1. SnMgP2 [I-42d]: HSE computed minimum vertical gap between the valence and conduction bands 2.14 eV
2. RhSbSe [P213]: Boltzmann equation in r²SCAN+rVV10 coherence fraction κ_C/(κ_P + κ_C) at 300 K from r2SCAN BTE calculations 0.71 %, κ_L,max/κ_L,min at 300 K (r2SCAN, BTE) 1.00, smallest eigenvalue of the κ_L tensor at 300 K (r2SCAN-BTE) 18.15 W/(m·K), mean fractional phonon linewidth at T = 300 K from r²SCAN Boltzmann transport calculations 0.23 %, average κ_lat (r2SCAN+vdW, 300 K) 18.2 W/(m·K)
3. La2SeS2 [P-3m1]: r²SCAN+rVV10 r2SCAN Boltzmann-transport lattice thermal conductivity κ_l along the best-conducting direction at 300 K 3.75 W/(m·K)
4. Cu3(PO4)2 [P-1]: r²SCAN+U magnetization M 0.0 μB per atom
5. IrRu3Nd2B4 [P-4m2]: r²SCAN G-modulus 70 GPa, modulus of elasticity 177 GPa
6. ZnY2BaO5 [Pnma]: r²SCAN+rVV10 bulk elastic modulus 142 GPa
7. ZnNiGe2O6 [C2/c], temperature: 300, mass of: Zn, mass: 24.3: Boltzmann equation in the hybrid HSE06, with Zn's mass set to 24.3 (remark: without scattering by spins) κ_ph,b (300 K, HSE06 BTE, modified mass for one atomic species) 5.88 W/(m·K), HSE06 phonon thermal conductivity in the c direction at 300 K from the Boltzmann transport equation with the mass of one atomic species changed 9.60 W/(m·K)
8. MgCu2-type Fe2Sc: r²SCAN, for the best-conducting or the mean polarisation (remark: above a zero of ε1 at 0.58 eV that is too damped to count) lowest plasmon energy ħω_p (highest-conductivity or averaged polarization) 9.24 eV
9. HgMg2Te3 [Cc]: r²SCAN+rVV10 heat of formation -0.7 eV/atom
10. Ti3Mg4O10 [Pbca], (100) slab: r²SCAN surface energy per unit area 1.2 J m-2
11. ZrLiGe [P4/nmm]: r²SCAN+D4 maximum plasma frequency over all directions 4.24 eV, ρλ product 16.1 10⁻¹⁶ Ω m², ρ × λ (best axis) 14.6 10⁻¹⁶ Ω m², ρλ along the worst axis 20.4 10⁻¹⁶ Ω m²
12. Sn2Pr2Ca [P4/mbm]: r²SCAN volumetric mass density 5.88 g cm⁻³, energy relative to competing phases 9 meV atom⁻¹, DOS at E_F 0.41 per eV per atom
13. Zr8O3N2 [C2/m]: r²SCAN intrinsic resistivity at 300 K 116 μΩ-cm
14. InCdAsS [R3m]: r²SCAN+rVV10 volumetric mass density 5.20 g cm⁻³, energy relative to competing phases 20 meV atom⁻¹, atomisation energy per atom 3.08 eV/atom
15. Fe5IrSi2 [R3m]: r²SCAN volumetric mass density 9.37 g cm⁻³, energy relative to competing phases 10 meV atom⁻¹, atomisation energy per atom 5.27 eV/atom, DOS at E_F 0.44 per eV per atom
16. Bi4GeTe7 [P-3m1]: HSE computed minimum vertical gap between the valence and conduction bands 0.79 eV [experiment: band gap 0.22 eV (0 K)]
17. NiCu2O3 [I4/mmm]: r²SCAN max. atomic moment 1.57 μ_B, saturation magnetisation μ_0M_s 0.00 T, unsigned degree of spin polarisation at E_F 0.00 %, energy by which FM order is favored over the best competing order -52 meV per magnetic atom
18. Al2Zn10Ca [Fmmm], (101) slab: r²SCAN surface energy per unit area 0.9 J m-2
19. Sc3SeS2 [P63/mmc], spin-orbit: if heavy: r²SCAN ω_log (r2SCAN, with any SOC correction) 19.0 meV, London magnetic penetration depth of the defect-free crystal (r2SCAN plus any SOC correction) 66 nm, clean-limit coherence length (r2SCAN, with any SOC correction) 93 nm, spread of the SC gap Δ(k) over the FS (r2SCAN, incl. any SOC correction) 40 %, product λ⟨ω²⟩ of EPC constant and mean square phonon frequency 295 meV²
20. Al2MgGeN4 [Pmn21], temperature: 300: Boltzmann equation in r²SCAN r2SCAN direction-averaged lattice thermal conductivity κ_L at 300 K 88.6 W/(m·K), smallest eigenvalue of the κ_L tensor at 300 K (r2SCAN-BTE) 83.68 W/(m·K), κ_L,max/κ_L,min at 300 K (r2SCAN, BTE) 1.10, mean fractional phonon linewidth at T = 300 K from r²SCAN Boltzmann transport calculations 0.30 %, coherence fraction κ_C/(κ_P + κ_C) at 300 K from r2SCAN BTE calculations 0.24 %
21. Nb2Ta2Ti [C2/m]: GGA-PBEsol mean atomic volume 17 Å^3/atom
22. Sb4TeSe2 [R-3m], (0001) surface: r²SCAN+D4 surface energy per unit area 0.2 J m-2
23. Co2MnSn [Fm-3m], (331) surface: r²SCAN E_vac − E_F 4.3 eV
24. TmSeO3F [P21/c]: r²SCAN+rVV10 mean atomic volume 13 Å^3/atom
25. GaInZnSe4 [I-4], (100) slab: r²SCAN+rVV10 surface energy per unit area 0.6 J m-2
26. 1T-SiS2: r²SCAN+rVV10 phonon mean free path at 50% cumulative lattice thermal conductivity at 300 K (BTE, r2SCAN) 29.9 nm, τ_4ph⁻¹/τ_tot⁻¹ for heat-carrying modes (r2SCAN-BTE, T = 300 K) 4.0 %
27. PdMg4Sr [Pmma], (102) slab: r²SCAN E_vac − E_F 3.1 eV
28. La2MoO6 [I41/acd]: AMSET (on r²SCAN's bands) electron mobility (μ_e) in the PD 3.0 cm2/V·s, μ_p in the photodiode 3.4 cm2/V·s
29. BiTiNbO6 [Pna21]: r²SCAN+rVV10 bulk elastic modulus 156 GPa
30. AlGaAu2O4 [P-3m1], temperature: 300, mass of: Au, mass: 107.9: Boltzmann equation in r²SCAN, with Au's mass set to 107.9 share of κ_lat due to interband phonon tunnelling at 300 K (r2SCAN, Boltzmann equation, mass substitution on one element) 1.00 %, four-phonon scattering fraction for heat-carrying modes at 300 K from the Boltzmann transport equation with r2SCAN and an altered atomic mass for one element 10.0 %, Λ_50 at 300 K (phonon BTE, r2SCAN, mass of one element changed) 44.9 nm, κ_ph,a (300 K, r2SCAN BTE, modified mass for one atomic species) 26.46 W/(m·K), r2SCAN lattice thermal conductivity κ_lat in the b direction at 300 K from the Boltzmann transport equation with one element's mass altered 26.46 W/(m·K), r²SCAN Boltzmann transport lattice thermal conductivity κ_lat along c at 300 K with an artificial mass for one element 26.44 W/(m·K)
31. MnP-type IrSi [Pnma], (001) slab: r²SCAN surface energy per unit area 2.4 J m-2
32. MoTaC [C2/m], (201) slab: r²SCAN E_vac − E_F 4.1 eV